[r2SCAN+rVV10] free-standing (100) slab of polar orthorhombic (Pca21) ZrO2 with 4 cation layers, polar c axis, 2 O replaced with F (2 F per O) on each face of a 26 Å² surface cell (remark: not checked against measurements; the k-mesh can miss a band edge): ionisation energy (mean of both faces) = 9.56 eV, electron affinity (mean of both faces) = 4.93 eV, calculated band gap (counting any surface states) = 4.63 eV
[r2SCAN+rVV10] free-standing (111) slab of polar orthorhombic (Pca21) Hf0.5Zr0.5O2 with 5 cation layers, polarization along the c axis, alternating Hf/Zr layers, per 45 Å² surface cell: 4 adsorbed H2O per side, 1 H⁺ moved from the positive to the negative side (remark: the same calculation in HSE06 missed its lab check; some molecules are loosely bound and turn easily; sensitive to the arrangement of H; the k-mesh can miss a band edge): ionisation energy (from the bulk band edge, polarization's positive face) = 5.93 eV, ionisation energy (from the bulk band edge, polarization's negative face) = 5.24 eV
[one-shot HSE06 on r2SCAN+rVV10 orbitals and geometries] free-standing (001) slab of polar orthorhombic (Pca21) HfO2 with 6 cation layers, c is the polar axis, F⁻ adsorption on the positive side and F-for-O substitution on the negative side, each at 2 per 26 Å², sides assigned from the as-cleaved polarization (remark: not checked against measurements; the film left that phase as it relaxed, and what it became depends on the search; the k-mesh can miss a band edge): ionisation energy (polarization's positive face) = 8.32 eV, ionisation energy (polarization's negative face) = 8.32 eV, electron affinity (polarization's positive face) = 2.55 eV, electron affinity (polarization's negative face) = 2.55 eV, calculated band gap (counting any surface states) = 5.77 eV
[one-shot HSE06 on r2SCAN+rVV10 orbitals and geometries] isolated slab of 5 cation layers cleaved from bulk Fm-3m fluorite CeO2 parallel to (111), H2O uptake: 7 per 51 Å² per face (remark: not checked against measurements; some molecules are loosely bound and turn easily; sensitive to the arrangement of H; the k-mesh can miss a band edge): ionisation energy (mean of both faces) = 6.53 eV